DFT results

- Mo$_5$RhV$_6$ in Immm, orthorhombic: DFT-r2SCAN Fermi-level DOS projected onto V 3d orbitals (per eV per V atom) 0.48, Fermi-level DOS projected onto Mo 4d orbitals (per eV per Mo atom) 0.44, Fermi-level DOS projected onto Rh 4d orbitals (per eV per Rh atom) 0.36
- Zr5Ge3B in P63/mcm: DFT-r2SCAN Fermi-level DOS projected onto Zr 4d orbitals (per eV per Zr atom) 0.80, Fermi-level DOS projected onto Ge 4s orbitals (per eV per Ge atom) 0.004, Fermi-level DOS projected onto Ge 4p orbitals (per eV per Ge atom) 0.13, Fermi-level DOS projected onto B 2p orbitals (per eV per B atom) 0.27
- Ba$_2$InO in Cmcm, orthorhombic: r²SCAN+rVV10 Fermi-level DOS projected onto Ba 5d orbitals (per eV per Ba atom) 0.42, Fermi-level DOS projected onto In 5s orbitals (per eV per In atom) 0.025, Fermi-level DOS projected onto In 5p orbitals (per eV per In atom) 0.30, Fermi-level DOS projected onto O 2p orbitals (per eV per O atom) 0.017
- Ba$_5$Ca$_7$ in Pmm2, orthorhombic: DFT-r2SCAN Fermi-level DOS projected onto Ba 5d orbitals (per eV per Ba atom) 1.06, Fermi-level DOS projected onto Ca 3d orbitals (per eV per Ca atom) 0.48
- Ge$_4$Ir$_5$La$_2$ in Fmmm, orthorhombic: DFT-r2SCAN Fermi-level DOS projected onto La 5d orbitals (per eV per La atom) 0.50, Fermi-level DOS projected onto La 4f orbitals (per eV per La atom) 0.093, Fermi-level DOS projected onto Ir 5d orbitals (per eV per Ir atom) 0.35, Fermi-level DOS projected onto Ge 4s orbitals (per eV per Ge atom) 0.040, Fermi-level DOS projected onto Ge 4p orbitals (per eV per Ge atom) 0.29
- Ni$_5$Zn in Pmmn, orthorhombic: DFT-r2SCAN Fermi-level DOS projected onto Ni 3d orbitals (per eV per Ni atom) 1.01, Fermi-level DOS projected onto Zn 3d orbitals (per eV per Zn atom) 0.018
- Au$_4$Ge$_4$Sr$_3$ in Immm, orthorhombic: DFT-r2SCAN Fermi-level DOS projected onto Sr 4d orbitals (per eV per Sr atom) 0.43, Fermi-level DOS projected onto Au 5d orbitals (per eV per Au atom) 0.13, Fermi-level DOS projected onto Ge 4s orbitals (per eV per Ge atom) 0.054, Fermi-level DOS projected onto Ge 4p orbitals (per eV per Ge atom) 0.66
- La$_2$Sn$_2$Y in P4/mbm, tetragonal: DFT-r2SCAN Fermi-level DOS projected onto La 5d orbitals (per eV per La atom) 0.68, Fermi-level DOS projected onto La 4f orbitals (per eV per La atom) 0.062, Fermi-level DOS projected onto Y 4d orbitals (per eV per Y atom) 0.82, Fermi-level DOS projected onto Sn 5s orbitals (per eV per Sn atom) 0.012, Fermi-level DOS projected onto Sn 5p orbitals (per eV per Sn atom) 0.23